First-principles data

AuLa (Pnma, orthorhombic) by GGA-PBEsol -> density of states within about 0.4 eV of the Fermi level 0.845 states/eV per atom
InSnBi (P3m1) by OFR2 -> density of states within about 0.4 eV of the Fermi level 0.543 states/eV per atom
EuGe2-type barium disilicide, substitutional Na impurity at the Ba site (Na_Ba), dopant: Na, 11.1% by HSE06 -> density of states within about 0.4 eV of the Fermi level 0.207 states/eV per atom
MoW₂ZrSe₃S₅ (Pm, monoclinic) by r2SCAN+D3(BJ) -> density of states within about 0.4 eV of the Fermi level 0.251 states/eV per atom, energy of mixing from ZrW2MoS8 and ZrW2MoSe8 in the Pmm2 structure 8.050 meV/atom
W₇Ta (P4/mmm, tetragonal), substitutional Pb impurity at the Ta site (Pb_Ta), 1 out of 4 by HSE06 -> density of states within about 0.4 eV of the Fermi level 0.297 states/eV per atom
Mo₃V₈Hf (P3m1, trigonal) by HSE06 -> density of states within about 0.4 eV of the Fermi level 0.459 states/eV per atom
CuIr₂Sc₃ (P2/m, monoclinic) by GGA-PBEsol -> density of states within about 0.4 eV of the Fermi level 0.524 states/eV per atom
Pt₄Ti₃Si₄ (C2/m, monoclinic), neutral Pt antisite on the Ti site (Pt_Ti) (13-fold site), 33-atom host supercell by HSE06 -> density of states within about 0.4 eV of the Fermi level 0.340 states/eV per atom
Hf3Ta3NbC7 (P1), neutral Nb-on-Hf antisite (site 1 of 3), 28-atom cell by GGA-PBEsol (remark: doubtful: it relaxed to a cell whose proportions differ from the given one's by over 8%) -> density of states within about 0.4 eV of the Fermi level 0.289 states/eV per atom
Zn₃PdY₃Si₂ (P31m, trigonal), neutral Zn vacancy (V_Zn), 27-atom host supercell by MS-PBEl -> density of states within about 0.4 eV of the Fermi level 0.407 states/eV per atom
Mo₃MnV₄ (Im3̄m, cubic) by LDA (VWN) -> density of states within about 0.4 eV of the Fermi level 0.717 states/eV per atom
Mo₂C (dimolybdenum carbide) (P3̄1m, trigonal) by r²SCAN -> density of states within about 0.4 eV of the Fermi level 0.660 states/eV per atom
UBC (uranium borocarbide) (Cmcm, orthorhombic), neutral H interstitial (Hᵢ), 24-atom host supercell by r²SCAN -> density of states within about 0.4 eV of the Fermi level 1.124 states/eV per atom
CuNiCaSi₂ (I4̄m2, tetragonal) by HISS -> density of states within about 0.4 eV of the Fermi level 0.349 states/eV per atom
SnNbS₂Se₂ (P1̄, triclinic) by HSE12s -> density of states within about 0.4 eV of the Fermi level 0.312 states/eV per atom
CuPt₂ (P3m1, trigonal), substitutional Ag impurity at the Pt site (Ag_Pt) (site 1 of 4), 1 out of 24 by GGA-PBEsol -> density of states within about 0.4 eV of the Fermi level 0.804 states/eV per atom
Sn₂Ru (I4/mcm, tetragonal) by r2SCAN-L -> density of states within about 0.4 eV of the Fermi level 0.645 states/eV per atom
Al₃Cu₂Ag₂ (R3m, rhombohedral), substitutional Pd impurity at the Cu site (Pd_Cu) (next to 6 Al and 6 Cu), 1 out of 8 by r2SCAN+rVV10 -> density of states within about 0.4 eV of the Fermi level 0.270 states/eV per atom
SnPb₂SrO (P4/mmm, tetragonal) by r²SCAN -> density of states within about 0.4 eV of the Fermi level 0.236 states/eV per atom, shear modulus (Hill average) 29.71 GPa, Young's modulus (Hill average) 75.70 GPa, Poisson's ratio (Hill average) 0.274, longitudinal speed of sound in a polycrystal 3.410 km/s, transverse speed of sound in a polycrystal 1.903 km/s
WTaS₃Se (Pm, monoclinic), substitutional Te impurity at the S site (Te_S) (site 6 of 6), 1 out of 12 by optB88-vdW (remark: doubtful: the cells may differ in a second way, such as a distortion that only some of them made, so their differences needn't come from the stated change) -> density of states within about 0.4 eV of the Fermi level 0.450 states/eV per atom
Zr5Te6 (P-3m1), S substituting for Te (site 3 of 3), 1 in 18 by HISS -> density of states within about 0.4 eV of the Fermi level 0.348 states/eV per atom
Pd₇Fe (Fm3̄m, cubic), neutral Pd vacancy (V_Pd) (next to 12 Pd), 32-atom host supercell by HSE06 -> density of states within about 0.4 eV of the Fermi level 0.530 states/eV per atom, spin polarisation near the Fermi level -66.62 %, net spin moment of the cell 24.3 μB, largest spin moment on one atom 3.846 μB
MgYGe (I4/mmm) by LDA -> density of states within about 0.4 eV of the Fermi level 0.358 states/eV per atom
Hf6NiGa2 (P-62m), Zr substituting for Hf (14-fold site), 16.7% Zr by BLYP -> density of states within about 0.4 eV of the Fermi level 1.006 states/eV per atom